Calculated properties

We ran ωB97M-V//ωB97X-D3(BJ) on the reactant complex of the gas-phase protolysis Cu(dmap)2 + CH3OH → Cu(CH3O)(dmap) + Hdmap (doublet; Hdmap: 1-dimethylamino-2-propanol, dmap: 1-dimethylamino-2-propoxide) (remark: not checked against measurements) and found that its H − H(separated reactants) at 298 K is -47.7 kJ/mol. When the prereaction complex for gas-phase formation of VO(NH2NH)Cl2 and HCl from VOCl3 and N2H4 by protonolysis (spin singlet) is calculated with PW6B95-D3(BJ)//ωB97X-D3(BJ) (remark: not checked against measurements), the H − H(separated reactants) at 298 K is -69.5 kJ/mol. We ran r²SCAN-D4//ωB97X-D3(BJ) on the prereaction complex for gas-phase formation of Mo(OH)3Cl and HCl from Mo(OH)2Cl2 and H2O by protonolysis (on the triplet surface) (remark: not checked against measurements) and found that its H − H(separated reactants) at 298 K is -91.0 kJ/mol. We ran PW6B95-D3(BJ)//ωB97X-D3(BJ) on the product complex of the gas-phase protolysis InCp + HI → InI + CpH (singlet) (remark: not checked against measurements) and found that its H − H(separated reactants) at 298 K is -78.4 kJ/mol. We ran r²SCAN-D4//ωB97X-D3(BJ) on the pre-reactive complex in the gas-phase insertion reaction of WBr5 with GeH2 to give W(GeH2Br)Br4 (spin multiplicity 2) (remark: not checked against measurements; strong spin-orbit coupling is left out) and found that its H − H(separated reactants) at 298 K is -130.6 kJ/mol. We ran r²SCAN-D4//ωB97X-D3(BJ) on the product complex of the gas-phase protolysis Rh(Me-amd)(CO)2 + CH3SH → Rh(CH3S)(CO)2 + HMe-amd (singlet; HMe-amd: N,N'-dimethylacetamidine, Me-amd: N,N'-dimethylacetamidinate) (remark: not checked against measurements) and found that its H − H(separated reactants) at 298 K is -102.8 kJ/mol. We ran PBE0-D3(BJ)//ωB97X-D3(BJ) on the product complex for the gas-phase ligand-exchange reaction VOCl3 + Al(C2H5)3 → VO(C2H5)Cl2 + Al(C2H5)2Cl (spin singlet) (remark: not checked against measurements) and found that its H − H(separated reactants) at 298 K is -145.7 kJ/mol. We ran PW6B95-D3(BJ)//ωB97X-D3(BJ) on an intermediate of the gas-phase reaction CoCp(CO)2 + Si(OH)(OSiH3)3 → Co(OH)(CO)2 + Si(OSiH3)3(cyclo[CHCHCHCHCH]) (singlet, with both the old and the new bonds, off the path; second reactant: a molecular model of a lone silanol; surface modeled: silica) (remark: not checked against measurements) and found that its H − H(separated reactants) at 298 K is 185.7 kJ/mol. We ran r²SCAN-D4//ωB97X-D3(BJ) on the association complex formed by Ta(CH3)3Cl2 and Zn(C2H5)2 in the gas phase before they exchange ligands to yield Ta(C2H5)(CH3)2Cl2 and Zn(C2H5)(CH3) (spin singlet) (remark: not checked against measurements) and found that its H − H(separated reactants) at 298 K is -12.5 kJ/mol. When the reactant complex of the gas-phase protolysis YCp3 + N2H4 → Y(NH2NH)Cp2 + CpH (singlet) is calculated with ωB97M-V//ωB97X-D3(BJ) (remark: not checked against measurements), the H − H(separated reactants) at 298 K is -84.8 kJ/mol. We ran PW6B95-D3(BJ)//ωB97X-D3(BJ) on the reactant complex of the gas-phase protolysis Sn(OH)Cl3 + H2O → Sn(OH)2Cl2 + HCl (singlet) (remark: not checked against measurements) and found that its H − H(separated reactants) at 298 K is -39.0 kJ/mol. When the gas-phase complex formed between NbI5 and CH3CH(CH3)OH before protolysis releases HI and leaves Nb(CH3CH(CH3)O)I4 (spin singlet) is calculated with PW6B95-D3(BJ)//ωB97X-D3(BJ) (remark: not checked against measurements), the H − H(separated reactants) at 298 K is -77.0 kJ/mol. When an intermediate of the gas-phase ligand exchange In(CH3)3 + Al(N(CH3)2)3 → In(N(CH3)2)(CH3)2 + Al(N(CH3)2)2(CH3) (singlet, with both the old and the new bonds) is calculated with ωB97M-V//ωB97X-D3(BJ) (remark: not checked against measurements), the H − H(separated reactants) at 298 K is -102.4 kJ/mol. We ran r²SCAN-D4//ωB97X-D3(BJ) on the reactant complex of the gas-phase oxygen transfer Ir(Me-amd)(CO) + N2O → IrO(Me-amd)(CO) + N2 (singlet; Me-amd: N,N'-dimethylacetamidinate) (remark: not checked against measurements; strong spin-orbit coupling is left out) and found that its H − H(separated reactants) at 298 K is -137.1 kJ/mol. We ran PBE0-D3(BJ)//ωB97X-D3(BJ) on an intermediate of the gas-phase ligand exchange Ru(CH2CHCH2)2(cod) + Al(CH3)3 → Ru(CH2CHCH2)(CH3)(cod) + Al(CH2CHCH2)(CH3)2 (singlet, with both the old and the new bonds; cod: 1,5-cyclooctadiene) (remark: not checked against measurements) and found that its H − H(separated reactants) at 298 K is 47.0 kJ/mol. We ran r²SCAN-D4//ωB97X-D3(BJ) on the product complex for the gas-phase ligand-exchange reaction HfCl4 + GeH4 → HfHCl3 + GeH3Cl (spin singlet) (remark: not checked against measurements) and found that its H − H(separated reactants) at 298 K is 110.2 kJ/mol. We ran ωB97M-V//ωB97X-D3(BJ) on the reactant complex of the gas-phase insertion Pt(MeCp)(CH3)3 + GeH2 → Pt(GeH2CH3)(MeCp)(CH3)2 (spin singlet) (remark: not checked against measurements) and found that its H − H(separated reactants) at 298 K is -109.1 kJ/mol. We ran ωB97M-V//ωB97X-D3(BJ) on the product complex for the gas-phase ligand-exchange reaction WH2F4 + SiH4 → WH3F3 + SiH3F (spin singlet) (remark: not checked against measurements) and found that its H − H(separated reactants) at 298 K is -88.3 kJ/mol. When the product complex for the gas-phase ligand-exchange reaction NbHF4 + SiH4 → NbH2F3 + SiH3F (spin singlet) is calculated with PW6B95-D3(BJ)//ωB97X-D3(BJ) (remark: not checked against measurements), the H − H(separated reactants) at 298 K is 16.7 kJ/mol. When the product complex of the gas-phase ligand exchange Nb(N(CH3)2)5 + BH3 → NbH(N(CH3)2)4 + BH2N(CH3)2 (spin singlet) is calculated with PBE0-D3(BJ)//ωB97X-D3(BJ) (remark: not checked against measurements), the H − H(separated reactants) at 298 K is -180.2 kJ/mol. We ran PW6B95-D3(BJ)//ωB97X-D3(BJ) on the product complex for the gas-phase protonolysis reaction RhCl2I + HI → RhClI2 + HCl (on the triplet surface) (remark: not checked against measurements) and found that its H − H(separated reactants) at 298 K is -78.4 kJ/mol. We ran PBE0-D3(BJ)//ωB97X-D3(BJ) on the reactant complex of the gas-phase abstraction Ir(EtCp)(CO)2 + OH → Ir(cyclo[C(CH2CH2)CHCHCHCH])(CO)2 + H2O (spin multiplicity 2) (remark: not checked against measurements) and found that its H − H(separated reactants) at 298 K is -60.7 kJ/mol. We ran ωB97M-V//ωB97X-D3(BJ) on the association complex formed by SiH3OCH3 and AlH3 in the gas phase before they exchange ligands to yield SiH4 and AlH2(CH3O) (spin singlet) (remark: not checked against measurements) and found that its H − H(separated reactants) at 298 K is -87.9 kJ/mol. When the prereaction complex for gas-phase formation of Nb(OH)2F3 and HF from Nb(OH)F4 and H2O by protonolysis (spin singlet) is calculated with PBE0-D3(BJ)//ωB97X-D3(BJ) (remark: not checked against measurements), the H − H(separated reactants) at 298 K is -68.2 kJ/mol.